First-principles data

NaLiGeF6 in P312 by r2SCAN -> Li NQCC (absolute value) 0.010 MHz, highest pure quadrupole resonance frequency of lithium 0.005 MHz, main component V$_{zz}$ of the EFG tensor at Ge 0.78 ×10²¹ V/m², EFG asymmetry (Ge) 0.00, Ge NQCC (absolute value) 3.72 MHz, highest pure quadrupole resonance frequency of germanium 0.619 MHz
Mg$_2$PtGa$_6$ in C2/m by r2SCAN -> formation enthalpy -0.3 eV per atom
CsCuF$_6$ in R-3m by r2SCAN -> average QTAIM atomic volume of Cs 34.0 Å3, average QTAIM atomic volume of Cu 5.8 Å3, average QTAIM atomic volume of F 15.9 Å3
MnNiRhSn in F-43m by r2SCAN -> μ_0M_s 0.99 T, spin polarization at E$_F$ -55 % [measured: MnNiRhSn (L2_1 Heusler, Fm-3m): saturation moment per atom = 1.01 μB]
Ca(OH)Cl·4H$_2$O in P-1 by r2SCAN + spin-orbit coupling -> SOC-induced valence-band spin splitting 0.00 meV, VB spin-splitting coefficient α 0.00 eV Å, SOC-induced conduction-band spin splitting 0.00 meV, spin-splitting strength α in the conduction band 0.00 eV Å
FrTl$_5$Br$_6$ in C2/m by r2SCAN+rVV10 -> mean atomic volume 38 Å^3/atom
C$_{16}$H$_{16}$Cl$_2$N$_4$O$_6$ in P-1 by r2SCAN+rVV10 -> pressure coefficient of the band gap dE_g/dP -84.4 meV/GPa, calculated ∂E$_g$/∂(ln V) 1.21 eV, calculated change in the smallest direct energy gap per unit volumetric strain 1.12 eV, K 14.3 GPa
SrRhPtGe$_2$ in P4/nmm by r2SCAN -> plasma frequency ω$_p$ 4.10 eV, rms band velocity at the Fermi level 5.57 ×10⁵ m/s, resistivity–mean free path product (ρλ) 17.3 ×10⁻¹⁶ Ω m², smallest intraband plasma frequency 2.92 eV, largest principal plasma frequency 4.57 eV, product of bulk resistivity and mean free path (ρ$_{0λ}$) along the optimal axis 13.5 ×10⁻¹⁶ Ω m²
Na$_2$HgGaF$_8$ in Cmmm by r2SCAN -> electron effective mass m$_n$* (density of states) 19 m₀, effective DOS N$_c$ (T = 300 K) 2.1e+21 cm⁻³, gap to the next-higher conduction band in the same spin channel 3.91 eV, effective hole mass 14 m₀, hole DOS mass m$_{dh}$ 22 m₀, effective DOS N$_v$ (T = 300 K) 2.6e+21 cm⁻³
monoclinic Tl2US3 in P21/m by r2SCAN+rVV10 -> electron occupation of the 6s subshell per thallium atom 1.9, mean energy of the filled thallium 6s states measured from the valence band edge -4.76 eV, electron occupation of the 6p subshell per thallium atom 0.9, electron occupation of the 6d subshell per uranium atom 2.3, electron occupation of the 5f subshell per uranium atom 2.8, mean energy of the filled uranium 5f states measured from the valence band edge -0.93 eV
GdFe$_2$GeP in I4mm by r2SCAN -> worst-axis resistivity scaling figure of merit ρ$_0$ × λ 43.2 ×10⁻¹⁶ Ω m²
Ba$_2$PdGa$_3$Sn$_4$ in P-4m2 by r2SCAN -> electron occupation of the 5p subshell per barium atom 6.0, E$_F$-referenced center of mass of the occupied Ba 5p partial DOS -14.08 eV, electron occupation of the 4d subshell per palladium atom 9.5, E$_F$-referenced center of mass of the occupied Pd 4d partial DOS -2.78 eV, electron occupation of the 4s subshell per gallium atom 1.3, E$_F$-referenced center of mass of the occupied Ga 4s partial DOS -6.57 eV
Ca$_5$YTe$_6$ in C2/m by r2SCAN+rVV10 -> worst-axis resistivity scaling figure of merit ρ$_0$ × λ 48.0 ×10⁻¹⁶ Ω m²
Na$_3$Li(CO$_3$)$_2$ in C2/m by r2SCAN -> electron effective mass 0.68 m₀
Li3Sm3ZrSe8 in R-3m by HSE06 (remark: 4f levels left out) -> calculated smallest direct band-gap energy E$_g$,dir 1.78 eV
FeRhPtZn in F-43m by r2SCAN -> real relative permittivity (n² − k²) at 633 nm 5.4, absorptive part ε$_2$ of the complex permittivity for 633 nm light 24
AgRuSbO$_6$ in C2/c by r2SCAN -> average QTAIM atomic volume of Ag 15.8 Å3, average QTAIM atomic volume of Ru 9.9 Å3, average QTAIM atomic volume of Sb 9.2 Å3, average QTAIM atomic volume of O 12.9 Å3
ZnInGa$_4$ in C2/m by r2SCAN -> bare Drude plasma energy 6.93 eV, lowest principal unscreened plasma frequency 6.12 eV, lowest plasmon energy 12.81 eV, −ε′/ε″ (633 nm) 1.4, solar absorptance α$_s$ (opaque) 15 %, visible transmittance T$_{vis}$ at a film thickness of 10 nm 10 %
Nb$_3$TeBr$_3$Cl$_4$ in P3m1 by r2SCAN+rVV10 -> main component V$_{zz}$ of the EFG tensor at Nb -8.28 ×10²¹ V/m², EFG asymmetry (Nb) 0.12, Nb NQCC (absolute value) 64.0 MHz, highest pure quadrupole resonance frequency of niobium 10.7 MHz, main component V$_{zz}$ of the EFG tensor at Te -2.60 ×10²¹ V/m², EFG asymmetry (Te) 0.00
MnRu$_3$Ir$_{12}$ in P4/mmm by r2SCAN -> μ_0M_s 0.14 T, spin polarization at E$_F$ 4 %
Rb$_3$Ge$_2$TaO$_8$ in P-3m1 by r2SCAN -> main component V$_{zz}$ of the EFG tensor at Ge -9.72 ×10²¹ V/m², EFG asymmetry (Ge) 0.00, Ge NQCC (absolute value) 46.1 MHz, highest pure quadrupole resonance frequency of germanium 7.68 MHz, main component V$_{zz}$ of the EFG tensor at Ta 6.49 ×10²¹ V/m², EFG asymmetry (Ta) 0.00
Y2Zn3Al in Fmmm by r2SCAN -> closest Zn–Zn contact distance 2.53 Å, nearest-neighbour Zn–Al distance 2.55 Å, nearest-neighbour Y–Zn distance 3.09 Å
ScNbMn$_4$ in R3m by r2SCAN -> μ_0M_s 0.53 T, spin polarization at E$_F$ 41 %
LiMgCdF$_6$ in P4$_2$nm by r2SCAN -> μ_0M_s 0.11 T, spin polarization at E$_F$ -100 %